Calculated properties

Calculations on a near-interface oxygen vacancy at SiO2/4H-SiC(11-20) (0.0 Å into the amorphous SiO2 from interface 1, total charge +1, reaction: Si-H-Si → Si-Si + H on a nearby anion) with HSE06 (remark: one path at one site in one model; not checked against measurements) yield an activation energy of the forward reaction of 1.76 eV, a reverse energy barrier of 1.83 eV and an energy change of the reaction (products minus reactants) of -0.07 eV.
Calculations on an O vacancy near the amorphous SiO2/β-Ga2O3(-201) interface (1.2 Å into the β-Ga2O3 from interface 2, total charge +1, reaction: H in the O vacancy → the vacancy + H on a nearby anion) with r2SCAN (remark: one path at one site in one model; may include a change elsewhere in the stack; not checked against measurements) yield an activation energy of the forward reaction of 2.14 eV, a reverse energy barrier of 0.53 eV and an energy change of the reaction (products minus reactants) of 1.61 eV.
With HSE06, we obtain for an O vacancy near the interface of amorphous Al2O3 on amorphous SiO2 (0.9 Å into the amorphous SiO2 from interface 1, total charge 0, reaction: Si-Si + H2O → Si-OH + H-Si) (remark: one path at one site in one model; an end point may not be fully relaxed; more than one step, with one saddle converged; not checked against measurements) an activation energy of the forward reaction of 2.00 eV.